Computed values

At the PBEsol level, HgSnBi2 (No. 166) shows a C13 of 50.27 GPa, a C33 of 61.71 GPa, a C44 of 37.51 GPa, a Poisson's ratio νH in the Hill approximation of 0.367, a vL (polycrystal) of 2.703 km/s and a transverse acoustic velocity vT in polycrystalline form of 1.240 km/s.